## HfZnCu2S4 in I-4
r2SCAN results
mass per unit volume: 5.259 g/cm^3
mean nearest-neighbour (NN) spacing: 2.325 Å
a-axis length: 5.382 Å
lattice constant c: 10.88 Å
mean bond length between the Hf site and its 4 nearest neighbours: 2.404 Å

## ordered AlTe0.5Se0.5 in P3m1
r2SCAN+D3(BJ) results
mass per unit volume: 3.872 g/cm^3
mean nearest-neighbour (NN) spacing: 2.544 Å
a-axis length: 3.913 Å
lattice constant c: 16.85 Å
mean bond length between the Al site and its 4 nearest neighbours: 2.561 Å

## MnMg2Br6 in R-3
r2SCAN+rVV10 results
mass per unit volume: 4.059 g/cm^3
mean nearest-neighbour (NN) spacing: 2.670 Å
a-axis length: 6.631 Å
lattice constant c: 18.79 Å
mean bond length between the Mg site and its 6 nearest neighbours: 2.668 Å

## SnCuNi2 in Amm2
r2SCAN results
mass per unit volume: 9.579 g/cm^3
mean nearest-neighbour (NN) spacing: 2.546 Å
a-axis length: 4.254 Å
cell parameter along the b axis: 5.284 Å
lattice constant c: 9.243 Å
mean bond length between the Cu site and its 12 nearest neighbours: 2.636 Å